Calculations on W on the Si sublattice at the Σ5 (310)[001] symmetric tilt GB of NiSi2 with the fluorite structure (one solute atom per 0.92 nm²) with r2SCAN meta-GGA (remark: not checked against measurements; the solute relaxes over 1 Å off that site) yield a segregation energy from its most stable form, off the lattice sites beside an empty Si site, in bulk NiSi2 (negative if bound) (most stable site) of -0.72 eV.